Calculated properties

r²SCAN gives a defect pair of substitutional aluminum and a chromium interstitial in diamond cubic elemental silicon (Fd$\bar{3}$m, cubic) (total spin moment of 4 μB in the +1 charge state and 5 μB in the 0 charge state) (remark: from an extrapolated curve; such barriers missed their lab check, and real ones can be far lower) a classical capture barrier from the configuration-coordinate curves (electron capture at charge +1) of 1.85 eV and a classical capture barrier from the configuration-coordinate curves (hole capture at charge 0) of 0.06 eV.